Compound; Symmetry; Functional; Magnetic moment [μB per atom]
Sc₃Zr₂S₄; P3̄m1, no. 164; DFT (r2SCAN); 0.00
TaWN; P4/nmm; optB86b-vdW; 0.00
HfTaTc; Cmcm, no. 63; DFT (PBEsol); 0.00
Ga2Al7; Cmmm; DFT (r2SCAN); 0.00